First-principles data

Crystal, Symmetry, System, Method, Remark, ¹³C Fermi contact term a [MHz], Dipolar ¹³C hyperfine coupling constant T (A∥ = a_iso + 2T) [MHz]
4H-SiC, P63mc, "vacancy of Si, 4H polytype, charge -3, spin 1/2, on the quasi-cubic site of Si, about Cs symmetry, nucleus: C with 4 Si at 1.87 to 1.91 Å, 3.15 Å from the atom with the most spin", DD-PBE0 on HSE06 geometries, "rough, as it's sensitive to the k-mesh", -5.40, 2.38